Computed values

According to hybrid DFT (HSE06), a V_Si^× center in W2Si (tungsten silicide) (#140) (24-atom cell) has a density of states within about 0.4 eV of the Fermi level of 0.440 states/eV per atom.

According to hybrid DFT (HSE06), a neutral Sr vacancy (8-fold site) in Sr2Ti2O5 (P4/mmm) (36-atom cell) has a density of states within about 0.4 eV of the Fermi level of 0.227 states/eV per atom.

According to DFT-PBEsol, intermetallic Sc2NbZn (#123) has a density of states within about 0.4 eV of the Fermi level of 0.917 states/eV per atom.

According to DFT (r2SCAN), a Sc_Y center in Y2Co3ZnGe4 (yttrium cobalt zinc germanide) (#21) (1 in 6) has a density of states within about 0.4 eV of the Fermi level of 0.569 states/eV per atom, a spin polarisation near the Fermi level of -11.23 %, a net spin moment of the cell of 3.908 μB and a largest spin moment on one atom of 1.600 μB.